Simulation summary

When CsGeClBr2 in P4mm is calculated with r2SCAN, the electron band mass is 0.12 m_e.

When tetragonal Rb2CaMgSb2 in P-4m2 is calculated with PBEsol, the cell volume per atom is 36.3 Å^3/atom.

When Zr3Pt2Ni in P21/m is calculated with r2SCAN, the formation energy is -0.95 eV/atom.

We ran optB88-vdW on trigonal Mg2Au4AlGa in P-3m1 (1/1 SL) and found that its calculated band gap is 0.00 eV.

When tetragonal LaCoCuSi2 in P4/nmm is calculated with PBEsol+DMFT, the maximum dynamically screened moment of a d shell in the paramagnetic state is 0.167 μB, the maximum equal-time d-shell moment is 1.376 μB and the quasiparticle mass enhancement is 1.194.

Experiment gives ZnSnP2 (I-42d) a formation enthalpy of -86.6 kJ/mol. When chalcopyrite ZnSnP2 in I-42d is calculated with PBEsol, the formation energy is -0.18 eV/atom.

We ran PET-OMat-S (machine-learned potential) on orthorhombic AlGaS2Te in Imm2 (1/1 SL) and found that its frequency of the highest optical mode at Γ in the computed cell is 442.1 cm-1.

When orthorhombic Co2Cu3Pd3 in Pmmn (2/2 SL) is calculated with HSE06, the electronic DOS in a window of about ±0.4 eV centered on the Fermi energy is 0.313 states/eV per atom, the spin polarisation of the electronic states near the Fermi level is -19.65 % and the largest on-site spin moment is 2.580 μB.

When rhombohedral V2Ru3Ir3 in R-3m (1/1 SL) is calculated with PBEsol, the formation energy is -0.32 eV/atom.

We ran B3LYP on InVO4 in Cmcm and found that its calculated band gap is 4.93 eV.

We ran r2SCAN-L on monoclinic Hf3Zr3Pt4Ni2 in Pm (1/1 SL) and found that its electronic DOS in a window of about ±0.4 eV centered on the Fermi energy is 0.719 states/eV per atom.

When Pt3Cu2 in R-3m is calculated with HSE06, the cell volume per atom is 14.1 Å^3/atom.